Calculated properties

According to r2SCAN meta-GGA, Hf$_{6}$C$_{2}$N$_{5}$ in #164 has an enthalpy of formation of -1.5 eV atom⁻¹.
According to r2SCAN+rVV10, NaAlSnP$_{2}$ in #156 has a density of 3.23 g/cc, an energy relative to competing phases of 36 meV atom⁻¹ and an energy of cohesion of 3.58 eV atom⁻¹.
According to r2SCAN+rVV10, the (011) surface of CsDyZnSe3 in Cmcm has a surface formation energy of 0.5 J/m².
According to r2SCAN meta-GGA, LaLuO3 in Cm has a cell volume per atom of 15 Å³/atom.
At the HSE06 hybrid DFT level, CsCaGeTe$_{3}$ in #162 shows a calculated electronic band gap of 2.3 eV.
At the HSE06 hybrid DFT level, InSn$_{2}$Te$_{2}$I in #63 shows a calculated min. direct gap of 0.33 eV.
At the r2SCAN+rVV10 level, the (103) surface of MgIn2 in I4/mmm shows a work function of 3.9 eV.
At the r2SCAN+rVV10 level, K$_{2}$Ba$_{3}$Ag$_{18}$ in #166 shows an enthalpy of formation of -0.1 eV atom⁻¹.
According to r2SCAN meta-GGA, MgNiW4N8 in P2/m has a density of 10.34 g/cc, an energy relative to competing phases of 189 meV atom⁻¹, an energy of cohesion of 5.89 eV atom⁻¹ and a Fermi-level density of states of 0.36 per eV per atom.
According to r2SCAN+rVV10, RbReO$_{4}$ (211) in #62 has a surface formation energy of 0.2 J/m².
According to r2SCAN meta-GGA, AgHf2N in Cmcm has a G of 77 GPa and a modulus of elasticity in tension of 198 GPa.
At the the study of a defect (r2SCAN+rVV10, against HSE06's band edges) level, $\mathrm{Zn_{Ga}}$ in defect chalcopyrite HgGa$_{2}$S$_{4}$ shows a mid-gap defect formation energy in the most favourable chemical-potential limit of 0.65 eV.